First-principles data

wolframite-type ScNbO4 (P2/c), Hf substituting for Sc, 1 in 4 by HSE06 (remark: doubtful: it includes the strain energy of another functional's geometry) => substitution energy 1.3 eV
IrNbBa2O6 (No. 225), Rb at the Ba position (Rb_Ba), 1 in 6 by OFR2 (remark: doubtful: it includes the strain energy of another functional's geometry) => substitution energy 3.1 eV
Nb2PdS6 (No. 12), N at the S position (N_S) (site 1 of 3), 1 in 18 by r2SCAN+D3(BJ) => substitution energy 2.4 eV
WV2 (No. 139), Ti at the vanadium position (Ti_V), 1 in 18 by HSE06 => substitution energy 0.4 eV
kyanite (Al2SiO5) (P-1), Ru substituting for Si (site 1 of 2), 1 in 4 by vdW-DF-cx (remark: doubtful: it includes the strain energy of another functional's geometry) => substitution energy 8.0 eV
AlPd2ScSr (No. 119), Sn at the Al position (Sn_Al), 1 in 5 by r2SCAN+SOC (remark: doubtful: it includes the strain energy of another functional's geometry) => substitution energy -0.1 eV
MoNb2Zr3N6 (No. 187), W at the Nb position (W_Nb), 1 in 8 by r2SCAN+SOC (remark: doubtful: it includes the strain energy of another functional's geometry) => substitution energy 2.3 eV
TaZrC2 (No. 166), vanadium at the Zr position, 1 in 8 by r2SCAN+SOC (remark: doubtful: it includes the strain energy of another functional's geometry) => substitution energy 1.8 eV
Cu2BaP2 (No. 67), As at the P position (As_P) (4-fold site), 1 in 12 by PBEsol (remark: doubtful: it relaxed to a cell whose proportions differ from the given one's by over 8%) => substitution energy 0.1 eV
2H-TaS2 (P63/mmc), Mg substituting for Ta, 1 in 8 by rVV10 => substitution energy 1.8 eV
GeSi11 (C222), Bi substituting for Ge, 1 in 4 by r²SCAN => substitution energy 1.7 eV
monoclinic nickel tungstate, P at the O position (P_O) (next to 1 Ni and 2 W), 1 in 16 by optPBE-vdW (remark: not the ground state; doubtful: it includes the strain energy of another functional's geometry) => substitution energy 4.5 eV
Pd5LaCaP2 (No. 123), Zr at the La position (Zr_La), 1 in 4 by HSE06 => substitution energy 1.8 eV
AlGaSrS4 (No. 125), Hg at the Al position (Hg_Al), 1 in 4 by HSE06 (remark: doubtful: it includes the strain energy of another functional's geometry) => substitution energy 5.0 eV
BiIn3Te4 (No. 59), Pb at the In position (Pb_In) (site 2 of 2), 1 in 12 by PBEsol => substitution energy -0.1 eV
Cs2BaCd2Se4 (C2/m), S substituting for Se (3-fold site), 1 in 12 by PBEsol => substitution energy 0.0 eV